Calculated properties

compound	symmetry	functional	result
ordered CaAs0.5P0.5	No. 156	r²SCAN+rVV10	mean Bader basin volume (Ca) 14.5 Å³; mean Bader basin volume (As) 36.1 Å³; mean Bader basin volume (P) 34.7 Å³
AlBiO6Te	No. 163	r2SCAN	bulk modulus 155 GPa
AsPd4Sn	No. 62	r2SCAN	resistivity times mean free path along worst axis 23.4 ×10⁻¹⁶ Ω m²
Li2AlF6	P42/mnm	r2SCAN	nearest neighbours (Al–F) 1.80 Å; nearest neighbours (Li–F) 1.97 Å
Al2ScSi	No. 139	r2SCAN	colour CIELAB (L*) 82; colour CIELAB (a*) 0.00; colour CIELAB (b*) -3; colour CIELAB (C*) 3
BeCl5RbSn	No. 15	r2SCAN	r2SCAN gap without the coupling 3.02 eV
RuTeSe	P21/c	r2SCAN	electron density of states mass 2.2 m_e; effective density of conduction states at 300 K 8.3e+19 per cm³; distance to the next conduction band 0.00 eV; hole mass 0.63 m_e; hole density of states mass 1.1 m_e; effective density of valence states at 300 K 2.7e+19 per cm³
Al4Ir2LaRu	No. 166	r2SCAN	elastic constant (C11) 278 GPa; elastic constant (C12) 106 GPa; elastic constant (C13) 70.8 GPa; elastic constant (C33) 172 GPa; elastic constant (C44) 68.0 GPa; elastic constant (C14) -28.5 GPa